{"compound": "Na3DyTm2Te6", "space_group": "C2/m", "method": "r2SCAN+rVV10 shifted to the HSE06 gap", "remark": "4f levels left out", "computed absorption onset relative to the band gap [eV]": 1.15, "energy at which direct absorption first reaches 10 per micrometre [eV]": 3.05, "direct optical absorption coefficient α at λ = 589 nm [per μm]": 0.00, "ideal solar conversion efficiency of a 0.5 micron thick PV cell without phonon-assisted absorption [%]": 2.9}
{"compound": "CoFe₃Sb₂P₆O₂₄", "space_group": "R3", "method": "r2SCAN+U shifted to the HSE06 gap", "computed absorption onset relative to the band gap [eV]": 0.04, "energy at which direct absorption first reaches 10 per micrometre [eV]": 4.25, "direct optical absorption coefficient α at λ = 589 nm [per μm]": 0.00, "ideal solar conversion efficiency of a 0.5 micron thick PV cell without phonon-assisted absorption [%]": 7.3}